According to HSE06, a regular Si-Si bond with added F near the interface of Si4O5N2 on Si(001) (1.0 Å on the silicon side of interface no. 1) (remark: one site in one model; the defect moves or rebonds away from this site; not checked against measurements) has an E_bind w.r.t. interstitial F lying 5.3 Å into the Si (ε_F = E_CBM of Si, positive if exothermic) of 1.24 eV.